Calculated properties

* Zr$_{4}$Nb$_{2}$C$_{3}$N$_{3}$ in C2/m, No. 12, Hf-for-Zr substitution ($\mathrm{Hf_{Zr}}$), 1/12 substitution: DFT (r2SCAN) lattice constant a 5.635 Å, lattice constant b 9.684 Å, lattice constant c 5.617 Å, mean distance from the doped site to its 6 nearest neighbours 2.276 Å, change in volume per atom -0.215 %
* NaZr$_{2}$AsTe$_{2}$ in R-3m, No. 166: DFT (r2SCAN) lattice constant a 4.020 Å, lattice constant c 32.50 Å, density 5.865 g/cm³, mean distance to the nearest neighbour 2.874 Å, shortest distance between two atoms 2.708 Å